crystal  symmetry  method  lowest zone-center optical phonon frequency (negative if imaginary) [cm^-1]  average high-frequency dielectric constant  orientation-averaged phonon thermal conductivity at room temperature [W/(m·K)]  in-plane (⊥ c) lattice thermal conductivity at room temperature [W/(m·K)]  lattice thermal conductivity in the c direction at room temperature [W/(m·K)]  Tr(κL)/3 at room temperature with zero isotopic mass variance [W/(m·K)]
AlGa2BN4  P-42m  DFT (PBEsol)  199.8  5.501  83.32  90.06  69.84  90.63